Simulation summary

hexagonal SnZnTi6 [P-6m2, No. 187], +0.5% (11-20) biaxial strain | PET-OMAD-S (machine-learned potential) | strain energy per atom: 0.475 meV/atom | average of the two in-plane principal stresses (tension taken as positive): 0.893 GPa